Computed values

Ag2ZnSiS4 (space group Pmn21)
functional: DFT (PBEsol)
me*: 0.19 m0

tungsten diphosphide (WP2) (space group C2/m), Rh at the W position (RhW), 1/12 substitution
functional: rev-vdW-DF2
density of states N(E) averaged over approximately EF ± 0.4 eV: 0.301 states/eV per atom

tantalum(V) oxide (Ta2O5) (space group Cmmm), Y at the Ta position (YTa), 1/8 substitution
functional: HSE06 hybrid DFT
remark: doubtful: it includes the strain energy of another functional's geometry
substitutional energy: 4.29 eV

Nb2W2S5Te3 (space group Pm), V substituting for Nb (4-fold site), 1 in 4
functional: r2SCAN+D3(BJ)
density of states N(E) averaged over approximately EF ± 0.4 eV: 0.270 states/eV per atom
spin polarisation near the Fermi level: -8.11 %
net spin magnetisation per cell: 2.395 μ_B
maximum site-projected spin moment: 1.494 μ_B

Ti4WCo3 (space group P4/mmm)
functional: DFT (PBEsol)
density of states N(E) averaged over approximately EF ± 0.2 eV: 0.961 states/eV per atom
Voigt–Reuss–Hill shear modulus: 57.44 GPa
Young's modulus (Voigt–Reuss–Hill average): 156.9 GPa
elastic stiffness c11: 258.3 GPa
elastic stiffness c12: 200.0 GPa
elastic stiffness c13: 130.8 GPa

Hf2NbVN4 (space group Cm)
functional: rMS-RPBEl
density of states N(E) averaged over approximately EF ± 0.2 eV: 0.232 states/eV per atom

Ta2NbAl9 (space group I4/mmm), Fe substituting for Al (site 4 of 4), 1 in 36
functional: r2SCAN meta-GGA
substitutional energy: 1.10 eV

HfTiSnS6 (space group Cm)
functional: LDA (VWN)
remark: doubtful: it includes the strain energy of another functional's geometry
mixing enthalpy with respect to C2/m HfSn2S6 and C2/m HfTi2S6: 20.25 meV atom⁻¹

YTaIr2Sb2 (space group Pmn2_1), (1 0 0) slab, 11.2 Å thick
functional: HSE06 hybrid DFT
remark: doubtful: it includes the strain energy of another functional's geometry
γ_surf: 1.67 J/m^2

AlB2-type PuB2 (space group P6/mmm), C substituting for B, 1 in 24
functional: DFT (PBEsol)
remark: not the ground state
unit cell dimension a: 3.092 Å
c: 3.962 Å
average bond length at the dopant site (3 nearest neighbors): 1.699 Å
lattice volume change on a per-atom basis: -0.910 %

Ba2Ag2CoO2Se2 (space group I4/mmm), (1 0 0) slab, 8.1 Å thick
functional: HSE06 hybrid DFT
remark: doubtful: the cells may be in different spin or electronic states, so their differences needn't come from the stated change
E_vac − E_VBM: 3.83 eV

TaSn2 (space group I4/mcm), neutral Ta vacancy, 24-atom cell
functional: optPBE-vdW
density of states N(E) averaged over approximately EF ± 0.4 eV: 0.641 states/eV per atom

TaMoReSe6 (space group Cm), freestanding sheet, number of layers: 1
functional: rVV10
ΔHf: -0.47 eV per atom

Cr3Ir (space group Pm-3n)
functional: rMS-RPBEl
density of states N(E) averaged over approximately EF ± 0.4 eV: 1.316 states/eV per atom

PdNi2Ge2Si (space group P4mm)
functional: optPBE-vdW
density of states N(E) averaged over approximately EF ± 0.4 eV: 0.449 states/eV per atom

Hf3VS2Se6 (space group Cm), freestanding sheet, number of layers: 1
functional: HISS
maximum site-projected spin moment: 1.195 μ_B